DFT results

Calculations on Mg3CdHf4Au6 [Pm, #6] with rVV10 (remark: doubtful: the average over energy may be far from the value at the Fermi level itself, and can even change the other way) yield a density of states N(E) averaged over approximately EF ± 0.4 eV of 0.647 states/eV per atom. Calculations on WTiMo2Se8 [Imm2, #44] with r2SCAN+rVV10 yield a density of states N(E) averaged over approximately EF ± 0.4 eV of 0.293 states/eV per atom. With BEEF-vdW, we obtain for Pd2CoNiSb8 [P-1, #2] (biaxial ε∥ = +0.75%, (001) plane) a density of states N(E) averaged over approximately EF ± 0.4 eV of 0.479 states/eV per atom. Calculations on Ni7AgIn4 [Imm2, #44] (at p = 7.5 GPa) with r2SCAN yield a density of states N(E) averaged over approximately EF ± 0.4 eV of 0.622 states/eV per atom. Calculations on Y3ScPt4Ag4 [Cm, #8] with r2SCAN+SOC yield a density of states N(E) averaged over approximately EF ± 0.4 eV of 0.448 states/eV per atom. With HSE03, we obtain for IrRhPt4Al8 [P2/m, #10] a density of states N(E) averaged over approximately EF ± 0.4 eV of 0.126 states/eV per atom. With PBEsol, we obtain for WSb2 [Pa-3, #205] a density of states N(E) averaged over approximately EF ± 0.4 eV of 1.399 states/eV per atom and a relative total energy (Pnnm phase taken as zero) of 449.3 meV atom⁻¹. Calculations on TaTcIrAl [F-43m] with r2SCAN yield a density of states N(E) averaged over approximately EF ± 0.4 eV of 0.040 states/eV per atom. With HSE06, we obtain for Ta3Ti3WIr5 [Cmm2, #35] (at p = 5 GPa) a density of states N(E) averaged over approximately EF ± 0.4 eV of 0.404 states/eV per atom. With WC, we obtain for Ga4SnSe8 [R3m, #160] a density of states N(E) averaged over approximately EF ± 0.4 eV of 0.310 states/eV per atom. Calculations on CoPdPt6Ge4 [Pm] with r2SCAN yield a density of states N(E) averaged over approximately EF ± 0.4 eV of 0.316 states/eV per atom. Calculations on Nb2Ni [Fmmm, #69] (ordered Fmmm structure) with PBEsol yield a density of states N(E) averaged over approximately EF ± 0.4 eV of 0.852 states/eV per atom. Calculations on FeCoPd4Pt10 [C2/m] with HSE12s yield a density of states N(E) averaged over approximately EF ± 0.4 eV of 0.509 states/eV per atom, an electron spin polarization in an energy window around EF of -20.83 % and a largest local spin magnetic moment μ_spin of 3.919 μ_B. With r2SCAN+D3(BJ), we obtain for Al6Te7Se [Pm, #6] (at p = 1 GPa) (remark: doubtful: the average over energy may be far from the value at the Fermi level itself, and can even change the other way) a density of states N(E) averaged over approximately EF ± 0.4 eV of 0.186 states/eV per atom. With PBEsol, we obtain for VTa5C6 [C2/m, #12] (fixed VZr5C6 cell) a density of states N(E) averaged over approximately EF ± 0.4 eV of 0.444 states/eV per atom. With r2SCAN, we obtain for Ba8Cu3Au3Zn2 [Fmm2, #42] (Fmm2-ordered, unlike-pair fraction 100%) a density of states N(E) averaged over approximately EF ± 0.4 eV of 0.750 states/eV per atom.